First-principles data

r2SCAN+rVV10 predicts that dicarbonyl(methylcyclopentadienyl)(nitrosyl)molybdenum adsorbed on amorphous WO3 with 4.1 OH per nm² (a model of tungsten's native oxide) (1.46 nm² cell) (remark: one patch of a glass that a learned potential made) has a shortest adsorbate–surface O–H distance (O of the adsorbate, H of the surface) of 1.95 Å and a Bader net charge of the adsorbate of 0.04 e.

r2SCAN+rVV10 gives Si(NCO)4 adsorbed on a full inhibitor layer of (dimethylamino)trimethylsilane (bound by SiMe3(NMe2) + H* → SiC3H9* + C2H7N; 2.8 per nm²), less one molecule per cell, on amorphous SiO2 with 4.1 OH per nm² (1.45 nm² cell) (remark: one patch of a glass that a learned potential made; the slab has a lower form) a shortest adsorbate–surface O–H distance (O of the adsorbate, H of the surface) of 1.93 Å, a precursor Si height above the top non-hydrogen atom of the undisturbed layer of 0.3 Å and a Bader net charge of the adsorbate of -0.03 e.

r2SCAN+rVV10 gives H2O adsorbed on a full inhibitor layer of butyltrihydroxysilane (bound by Si(nBu)(OH)3 + NH2* → SiC4H11O3* + NH3; 3.4 per nm²) on amorphous Si₃N₄ surface with 4.3 NH₂ nm⁻² and 4.3 NH nm⁻² (in-plane cell area 1.16 nm²) (remark: one patch of a glass that a learned potential made; the slab has a lower form) a shortest adsorbate–surface O–H distance (O of the adsorbate, H of the surface) of 1.67 Å, a shortest adsorbate–surface H–N distance (H of the adsorbate, N of the surface) of 1.76 Å, a relative lengthening of the molecule's most elongated O-H bond upon adsorption of 4 % and a Bader net charge of the adsorbate of -0.02 e.